Simulation summary

MgNi2F6 in P42/mnm
functional: DFT-r2SCAN
enthalpy of formation: -2.80 eV/atom

Ba17Cr12SnS36 in P1, (1-11) surface
functional: DFT-r2SCAN
remark: may be polar
specific surface energy: 0.63 J/m^2

BaICl in P4/nmm
functional: DFT-HSE06
theoretical band gap E_g: 4.59 eV

PdBi(21-30) in P6_3/mmc
functional: DFT-r2SCAN
vacuum work function: 4.33 eV

Lu7Bi8MnO32(010) in C2
functional: DFT-r2SCAN
specific surface energy: 0.94 J/m^2

Zr2NbB6(10-13) in P6/mmm
functional: DFT-r2SCAN
specific surface energy: 2.54 J/m^2

LaIr2In7 in I4/mmm
functional: DFT-r2SCAN
G-modulus: 38 GPa
modulus of elasticity: 99 GPa

tetradymite-type Sb2Te2Se in R-3m
functional: the study of doping limits (r²SCAN+rVV10, against HSE06's band edges)
n-type doping limit below the conduction band minimum: 0.03 eV
p-type doping limit above the VBM: -0.55 eV

SrIn2 in P6_3/mmc
functional: r²SCAN+rVV10
cell volume per atom: 29.2 Å³/atom

Ag4SnSe5 in P1
functional: r²SCANh
theoretical band gap E_g: 1.43 eV

Zr6ZnGa(111) in Fm-3m, slab: large
functional: DFT-r2SCAN
r2SCAN-calculated oxygen adsorption energy ΔE_O: -3.82 eV

Sr3Pd3Sn in Cmcm
functional: r²SCAN+rVV10
K_0: 54 GPa

Sr2Pd3Sb2As in Immm
functional: DFT-r2SCAN
enthalpy of formation: -0.92 eV/atom

MnFePd5Cd in P4/mmm
functional: DFT-r2SCAN
enthalpy of formation: -0.30 eV/atom

Y7MnAl24O48 in P1
functional: DFT-r2SCAN
enthalpy of formation: -3.37 eV/atom

Zr3SnO8 in P1
functional: DFT-r2SCAN
enthalpy of formation: -3.24 eV/atom